Computed values

formula, symmetry, functional, cell volume per atom [Å³ per atom]
orthorhombic In3Sr4Si, "Pmm2, orthorhombic", DFT (r2SCAN), 34